With r²SCAN, we obtain for Rb2TeS2 (C2/c) a mass per unit volume of 3.62 g/cc, an energy relative to competing phases of 21 meV per atom and an E<sub>coh</sub> of 2.89 eV per atom.
With PBEsol+DMFT at 600 K with J = 0.3 eV and a fixed double counting, we obtain for vanadium dioxide(B) (j: 0.3, double counting: fixed, kelvin: 600) a DMFT magnetic-ion character of the band-edge states (lesser of the two edge values, 0 if there is no gap or a broad band defines it) of 0.0 %.
Calculations on tetragonal La<sub>2</sub>Se<sub>4</sub>Sn (I-42d, no. 122) with HSE yield a calculated minimum direct band gap of 2.40 eV.
With HSE, we obtain for tetragonal Au<sub>2</sub>HgO<sub>4</sub> (I4<sub>1</sub>/a, no. 88) a calculated minimum direct band gap of 2.15 eV.